Ru2Si in Fm-3m, at 8 gigapascals; optB88-vdW; D(E) averaged from about 0.2 eV below to about 0.2 eV above E_F 1.084 states/eV per atom; mean Fermi velocity ⟨v_F⟩ 4.988 10⁵ m/s
Hf2Ti2O in P4/mmm, -1% strain applied along the [110] axis; r2SCAN; D(E) averaged from about 0.2 eV below to about 0.2 eV above E_F 0.732 states/eV per atom; ΔE vs. the undeformed cell 1.239 meV/atom; uniaxial stress (+ tensile, − compressive) -2.335 GPa
Pt5AgSi in P4/mmm; r²SCAN+SOC; D(E) averaged from about 0.2 eV below to about 0.2 eV above E_F 0.678 states/eV per atom
Sc2Ni2Si in Immm, (001) plane strained biaxially by -2.25%; vdW-DF2; D(E) averaged from about 0.2 eV below to about 0.2 eV above E_F 0.891 states/eV per atom; ΔE vs. the undeformed cell 11.73 meV/atom; mean in-plane stress (negative in compression) -4.974 GPa
Zr2LiAu in P4/mmm, in the Zr2PdAu lattice; LDA; D(E) averaged from about 0.2 eV below to about 0.2 eV above E_F 1.020 states/eV per atom; mean Fermi velocity ⟨v_F⟩ 3.929 10⁵ m/s
TaV2C2 in R-3m; r2SCAN; D(E) averaged from about 0.2 eV below to about 0.2 eV above E_F 0.493 states/eV per atom
TiWSi2 in Pmn2_1; rSCAN (remark: doubtful: the average over energy may be far from the value at the Fermi level itself, and can even change the other way); D(E) averaged from about 0.2 eV below to about 0.2 eV above E_F 0.428 states/eV per atom
LaPdCuZn in R3m, -2.4% biaxial strain in the (11-20) plane; mBEEF; D(E) averaged from about 0.2 eV below to about 0.2 eV above E_F 0.536 states/eV per atom; mean Fermi velocity ⟨v_F⟩ 5.262 10⁵ m/s
NbTi3Sb2P2 in P3m1, +3% [0001] uniaxial strain, lateral dimensions fixed; TASK; D(E) averaged from about 0.2 eV below to about 0.2 eV above E_F 0.414 states/eV per atom
Hf4RhIn in P4/mmm, (001) plane strained biaxially by +2.4%; PBEsol; D(E) averaged from about 0.2 eV below to about 0.2 eV above E_F 0.650 states/eV per atom; mean in-plane stress (negative in compression) 2.299 GPa
PtRh5 in P-62m; v2-sregTM; D(E) averaged from about 0.2 eV below to about 0.2 eV above E_F 1.841 states/eV per atom
IrNiSn4 in P4/mmm; r2SCAN; D(E) averaged from about 0.2 eV below to about 0.2 eV above E_F 0.301 states/eV per atom